DFT results

rev-vdW-DF2 run on Cl adatom layer on the (321) face of molybdenum, cell cross-section 1.11 nm^2 finished: WF at 7.2 per nm² = 5.08 eV, Bader net charge per adsorbed species (mean) at 7.2/nm² = -0.56 e, WF at 9.0 per nm² = 5.02 eV, Bader net charge per adsorbed species (mean) at 9.0/nm² = -0.55 e, WF at 10.8 per nm² = 5.13 eV, Bader net charge per adsorbed species (mean) at 10.8/nm² = -0.52 e
scalar-relativistic r²SCAN run on isolated Y⁰–Os⁰ atom pair, best candidate found for the electronic ground state finished: HOMO eigenvalue at an interatomic distance of 0.35 Å = -4.65 eV, HOMO eigenvalue at an interatomic distance of 0.4 Å = -3.42 eV, HOMO eigenvalue at an interatomic distance of 0.45 Å = -1.46 eV, HOMO eigenvalue at an interatomic distance of 0.5 Å = -1.97 eV, HOMO eigenvalue at an interatomic distance of 0.6 Å = -2.27 eV, HOMO eigenvalue at an interatomic distance of 0.7 Å = -2.15 eV
PBEsol run on a 6-atom Ir cluster on monolayer 1T-PtSe2, unreacted with the surface (remark: the same calculation in r2SCAN+rVV10 missed its lab check; rests on an intact structure that is metastable against reacting with the surface; the program warned about an electronic state) finished: energy of the heaped or upright form less the flat-lying form = -0.55 eV
a collision-limit estimate on CCSD(T)//PBE0-D3(BJ) run on gas-phase reaction La(SiMe3)Cl2 → LaCl2 + SiMe3 (remark: not checked against measurements) finished: log10 of the upper limit to the high-pressure-limit rate constant (s⁻¹) at 200 °C = -6.8, log10 of the upper limit to the high-pressure-limit rate constant (s⁻¹) at 300 °C = -2.3, log10 of the upper limit to the high-pressure-limit rate constant (s⁻¹) at 400 °C = 0.8
r2SCAN run on a-InGaZnO4 model prepared by cooling at 3 K/ps, O atom (bonded to 1 In, 1 Ga and 1 Zn; 3.13 Å from the defect) at interstitial H (charge -1; as a hydroxyl; nearest metals Zn at 2.4 Å, Ga at 2.5 Å, In at 2.6 Å, In at 2.7 Å and Zn at 3.0 Å) (remark: not checked against measurements; a learned potential made the glass; it may ionize in a larger cell; metals trap two of the electrons, and in HSE06 such forms are almost never as stable as charge +1; includes a lasting rearrangement of the glass; without the cell's charged background, about 0.2 eV higher per unit of positive charge; with the core hole its sign may differ) finished: initial-state O 1s core-level binding energy shift relative to the O average in the defect-free film = -0.15 eV, initial-state O 1s core-level binding energy shift relative to the same atom in the defect-free structure = 0.14 eV
r2SCAN run on amorphous indium-gallium oxide (1:2 In:Ga), Ga atom (bonded to 4 O; 3.76 Å from the defect) at an O vacancy (charge +2; the missing O was bonded to 1 In and 2 Ga; nearest metals In at 1.9 Å, Ga at 2.0 Å, Ga at 2.1 Å, In at 3.3 Å and In at 3.4 Å) (remark: such values missed their lab check; a learned potential made the glass; includes a lasting rearrangement of the glass) finished: C_Q (e²qQ/h) of ⁷¹Ga = -19.9 MHz, η (EFG) = 0.57
HSE06 ΔSCF on r²SCAN+rVV10 geometries run on OH-terminated bixbyite In2O3(111) with a bridging OH density of 3.4 nm⁻², N atom (in C9H24HfN3; bonded to 2 C and Hf, and to In of the surface) of the adsorbed product of the step O-H* + Hf(NEtMe)4 → O-Hf(NEtMe)3* + HNEtMe, surface coverage 0.56 nm⁻² (remark: not checked against measurements; the product may have lower forms) finished: XPS chemical shift of N 1s referenced to N bonded to 2 C and one Hf in TEMAHf vapor = -0.84 eV
PBEsol run on Lu adatom on the Lu-terminated C15 Al2Lu(100) surface, unreconstructed surface, lowest-energy termination (remark: not checked against measurements; its lowest form is Lu on Al's site plus Al adatom; this ideal face wouldn't be stable in equilibrium) finished: ΔE_f^eff vs. stoichiometric bulk at 300 °C = 0.53 eV
r2SCAN run on Al (Fm-3m), under uniaxial tension along [100], all other stress components relaxed (remark: past the first instability in r2SCAN) finished: true stress at 20% elongation = 13.2 GPa, true stress at 22.5% elongation = 14.1 GPa, true stress at 25% elongation = 14.7 GPa, true stress at 27.5% elongation = 15.1 GPa, true stress at 30% elongation = 15.3 GPa, true stress at 32.5% elongation = 15.3 GPa
r²SCAN-D4//PBE0-D3(BJ) run on gas-phase reaction cyclo[C(CH2CH3)CH2CH2CH2CH] → cyclo[C(CH2CH3)CH2CH2CHCH] + H (remark: not checked against measurements) finished: reaction enthalpy at 298 K = 322.6 kJ mol⁻¹
r2SCAN run on bulk ZnO (P63mc) in which sulfur occupies 2.78% of the oxygen positions (impurity density 1.2×10²¹ cm⁻³), periodic dopants in the neutral charge state, lattice vectors of the r2SCAN-relaxed undoped host, spin-orbit effects omitted (remark: not checked against measurements) finished: dopant-induced VB edge shift (host-core reference) = 0.100 eV, unfolded spectral weight of the valence band maximum = 80 %, S contribution to the valence band maximum = 8.2 %, doping-induced conduction band edge shift (aligned at the host cores) = 0.096 eV, Bloch character retained by the conduction band edge = 97 %, S character at the bottom of the conduction band = 1.4 %
PBEsol ΔSCF on r²SCAN+rVV10 geometries run on β-Si3N4(0001) slab terminated by 6.0 NH2 and 6.0 NH per square nanometer of surface, Cl atom (in Cl4H2NSi2; bonded to Si; Cl-Si 2.05 Å; one of 3 alike) of the adsorbed product of the step N-Si(SiCl3)Cl2* + NH3 → N-Si(SiCl3)Cl(NH2)* + HCl (earlier: Si2Cl6 binds at N-H and loses Cl as HCl; SiCl3 = trichlorosilyl), surface coverage 0.67 nm⁻² (remark: not checked against measurements; the product may have lower forms) finished: ΔE_B(Cl 2p3/2) relative to Si-bonded Cl in Si2Cl6 gas = -2.17 eV
ωB97M-V/SMD//B3LYP-D4 run on third transition state in the aqueous cleavage of the Si-N bond of Si(OH)-NH at a corner of the cage Si4(NH)6, whose other corners bear H (a cluster model of silicon nitride) by F⁻, 3 further explicit waters, etchant at 1 mol/L, associative path; at this point: Si-N breaks finished: Si-N Wiberg bond order (bond to the leaving group) = 0.23, IAO charge on the central Si atom = 1.83 e, IAO charge on the leaving N = -1.00 e
r²SCAN+rVV10 run on Cu4 cluster on Rh(111), before reaction with the surface (remark: this method missed its lab check; the slab's magnetism may be an artefact) finished: energy of the heaped or upright form less the flat-lying form = 0.98 eV
r²SCAN with HSE06 band edges run on wurtzite ZnO, N at an interstitial site (remark: a lower state may be missing) finished: max. stable charge state q = 1 e, lowest stable defect charge state = 0.00 e
r²SCAN+rVV10 run on SiMe2(NMe2)2 adsorbed on Si0.5Ge0.5(100)-(2×1), with one Cl on each dimer atom, undissociated, 0.82 molecules/nm² (remark: not checked against measurements; the gap nearly closes, so it's sensitive to the cell and method; one random arrangement of the alloy) finished: adsorbate binding energy E_b (more negative = stronger binding) = -0.48 eV
PBEsol + Boltzmann transport run on Cu2Sb (P4/nmm) (remark: the same calculation in r2SCAN missed its lab check) finished: phonon-limited electrical resistivity along a at 295 K = 8.44 μΩ-cm, c-axis phonon-limited resistivity at 295 K = 10.1 μΩ-cm, orientationally averaged phonon-limited resistivity at 295 K = 8.93 μΩ-cm
RPBE + a Boltzmann size-effect model run on theta-CuGa2, orientation-averaged, single crystal, diffuse surface scattering (p = 0) (remark: not checked against measurements; its bulk resistivity comes from a calculation that missed its lab check) finished: resistivity of a 5 nm wide square wire at 295 K = 28.6 μΩ-cm, resistivity of a 10 nm wide square wire at 295 K = 18.6 μΩ-cm, resistivity of a 20 nm wide square wire at 295 K = 13.6 μΩ-cm, resistivity of a 50 nm wide square wire at 295 K = 10.7 μΩ-cm
DD-PBE0 on HSE06 geometries run on cubic diamond (C), vacancy, charge -2, spin 1, about C3v symmetry, nucleus: C with 4 C at 1.54 to 1.55 Å, 2.45 Å from the atom with the most spin, mean of 6 alike finished: carbon-13 contact hyperfine coupling = 14.9 MHz, dipolar ¹³C hyperfine coupling constant T (A∥ = a_iso + 2T) = 1.88 MHz, N↑ − N↓ in the atom's Voronoi cell = 0.029 electrons
HSE06 on r²SCAN geometries run on chlorine-doped In2O3 (Ia-3) with [Cl_O] = 1.9×10²¹ cm⁻³ (4.17% of that sublattice), periodic dopants in the neutral charge state, lattice vectors of the r2SCAN-relaxed undoped host, spin-orbit effects omitted (remark: this method missed its lab check) finished: Fermi energy E_F above the valence-band maximum (VBM) = 4.213 eV, upward shift of the absorption onset energy = 1.652 eV, electron optical effective mass = 0.432 m_0, unscreened plasma energy ħω_p = 2.47 eV
r²SCAN ΔSCF on r²SCAN+rVV10 geometries run on hydroxylated anatase TiO2(001) surface (4.7 terminal OH/nm²), surface O atom (bonded to H and Ti, and to Ti of the adsorbate; 0.5 Å above the adsorbate-free surface's top heavy atom) beside the adsorbed product of the step O-TiCl3* + H2O → O-TiCl2(OH)* + HCl (earlier: TiCl4 binds at O-H and loses Cl as HCl), surface coverage 0.78 nm⁻² (remark: its lab check passed, but had no case like this; the real surface's full reconstruction is left out; the product may have lower forms) finished: binding energy E_b of the oxygen 1s level with respect to the vacuum level of the surface without adsorbates (calibrated to one measured line) = 537.63 eV, O 1s binding energy shift relative to the substrate peak = 1.97 eV, O 1s XPS shift due to initial-state effects, measured from the substrate's own peak = 0.59 eV, final-state contribution to the O 1s core-level shift relative to the substrate peak = 1.38 eV
r2SCAN run on LiNbO3 (R3c), LiNbO3-type structure, in hydrostatic tension (remark: on a k-mesh that may miss the band edges; past the first instability in r2SCAN) finished: computed E_g at 4.5% average linear strain = 3.90 eV, computed E_g at 5% average linear strain = 3.89 eV, computed E_g at 5.5% average linear strain = 3.88 eV, computed E_g at 6% average linear strain = 3.86 eV, computed E_g at 7% average linear strain = 3.74 eV, computed E_g at 8% average linear strain = 3.57 eV
HSE06 ΔSCF on r²SCAN geometries run on alpha-quartz SiO2 (P3221), defect pair of a C atom occupying a Si lattice site and a N atom occupying an O lattice site, charge -1, atom: C with 1 N at 1.32 Å and 3 O at 1.45 to 1.49 Å, part of the defect (remark: such values missed their lab check) finished: C 1s core-level shift with respect to C_Si in the 0 charge state = -3.03 eV
ωB97X-D3(BJ) run on gaseous TaOCl3⁺, doublet, cation of: trichlorooxotantalum finished: Hirshfeld charge of the tantalum atom = 0.86 e, Hirshfeld charge of the oxygen atom = -0.07 e, lowest Cl Hirshfeld atomic charge = 0.06 e, most positive chlorine Hirshfeld atomic charge = 0.09 e, Hirshfeld N_α − N_β for the Ta atom = 0.02, Hirshfeld N_α − N_β for the O atom = 0.89
PBE0-D3(BJ)//ωB97X-D3(BJ) run on electron-induced loss of a singly charged fluorine cation from gas-phase BF(OH2) leaving neutral B(OH2) and 2 free electrons (remark: not checked against measurements; the neutral has a lower form) finished: thermodynamic threshold (T = 0 K) = 24.81 eV
r²SCAN on HSE06 geometries run on wurtzite GaN, Ti atom occupying a Ga lattice site, charge 0, spin 1/2, about Cs symmetry, nucleus: N with 3 Ga at 1.94 Å and 1 Ti at 2.04 Å, 2.04 Å from the atom with the most spin finished: quadrupolar coupling constant C_Q for nitrogen-14 = -1.47 MHz, N↑ − N↓ in the atom's Voronoi cell = 0.018 electrons
transition-state theory on HSE06-D3(BJ) on r²SCAN+rVV10 geometries run on one Ne atom on free-standing monolayer 1H-MoS2 with one Mo vacancy (remark: not checked against measurements; rough, by a factor of ten or more; no tunnelling) finished: log10 of the permeation rate per pore in s⁻¹ from the gas at 1 bar and 25 °C = -31.9, log10 of the permeation rate per pore in s⁻¹ from the gas at 1 bar and 400 °C = -10.7
scalar-relativistic r²SCAN run on an isolated pair of neutral I and W atoms, lowest electronic state found, head-on collision, by centre-of-mass energy (remark: not checked against measurements; lacks spin-orbit coupling, which matters here) finished: minimum internuclear distance at a collision energy of 1 eV = 2.041 Å, minimum internuclear distance at a collision energy of 3 eV = 1.961 Å, minimum internuclear distance at a collision energy of 10 eV = 1.794 Å, minimum internuclear distance at a collision energy of 30 eV = 1.566 Å, minimum internuclear distance at a collision energy of 100 eV = 1.273 Å
DD-r²SCAN run on diamond-cubic Ge (Fd-3m), substitutional O dopant, total magnetic moment 1 μB for q = -1 and 0 μB for q = -2 (remark: it has rearranged away from the named sites; such values missed their lab check) finished: E_abs for electron photoemission to the conduction band from q = -2 (vertical) = 0.27 eV, vertical emission energy for recombination of a valence band hole with the defect in charge state -2 = 0.43 eV, vertical photoionisation energy for hole release from charge state -1 = 0.67 eV
r²SCAN+rVV10 run on amorphous SiOCN with 11% H (modelled as Si40O40N18C10H14), reaction Si-N + H2 → Si-H + H-N of one molecule with one Si-N bond, at one 1.74 Å bond picked for a low transition state, with the attacked Si bonded to 1 O, 1 N and 2 C, and the leaving N to 1 H and 2 Si at angles of 113° and 121° to the bond, with the molecule beside it, before it reacts (remark: the glass is a bond-switching model) finished: interatomic distance from the attacked Si center to the leaving-group N = 1.73 Å, Si(attacked)–H(attacking, from the molecule) distance = 3.28 Å, attacking hydrogen–transferred hydrogen separation = 0.75 Å, distance d(N–H) between the leaving and transferred atoms = 3.59 Å
rev-vdW-DF2 run on reaction 2 NH2* → NH3* + NH* on N-terminated ε-TaN(10-11) (remark: this method missed its lab check) finished: activation barrier from reactants adsorbed at infinite separation = 1.31 eV
PBEsol run on alpha-Al2O3 (R-3c), O-vacancy-assisted migration of O-site C, path: the lowest for long-range travel, charge 0 (remark: a rival form or path lies close; not checked against measurements) finished: migration volume (positive if pressure raises the barrier) = 3.7 Å³, rate of change of the diffusion barrier with equibiaxial tensile strain in the (001) plane = -370 meV/%, lowest (signed) strain coefficient of the migration energy among orientations, under uniaxial tension along [100] = -231 meV/%, max. dE_m/dε over orientations (uniaxial stress ∥ [100], tensile ε > 0) = 0 meV/%